LaTaO4 (space group Cmc21) (+0.75% shear strain between [001] and [100]) was studied in DFT (PBEsol), where its effective mass of electrons equals 1.47 m0.
Within MACE-MPA-0 (machine-learned potential), CoIrTa (space group Pmm2) is found to have an arithmetic mean of the Voigt and Reuss shear moduli of 110.1 GPa, an E_VRH of 291.4 GPa, a highest phonon frequency at q = 0 for the cell used in the calculation of 225.1 cm⁻¹, an energy relative to the Pmmm ordering of -1.582 meV atom⁻¹, a Poisson's ratio (Hill) of 0.324 and a polycrystalline P-wave velocity of 5.014 km/s.
Co4GePd4Si3 (space group Pm) was studied in DFT (PBEsol), where its net magnetization equals 0.14 μ_B/atom.
Within HSE06+D3, C14H14N4O4 (space group P-1) (at 0.5 GPa) is found to have a computed E_gap of 3.14 eV.